rubidium hexafluorobromate(11-20) surface (#166), 11.7 Å thin film | DFT-r2SCAN | CBM depth below vacuum 4.42 eV
Hf5S5Se3Te2 (#8), two-dimensional (2D) nanosheet, 1 layer thick | rVV10 | CBM depth below vacuum 4.94 eV
SnPbMgSe3(11-20) surface (#156), 8.3 Å thin film | DFT-PBEsol | CBM depth below vacuum 3.65 eV
ordered Hf0.5Zr0.5O2(110) surface (#141), 7.1 Å thin film | N12 | CBM depth below vacuum 1.90 eV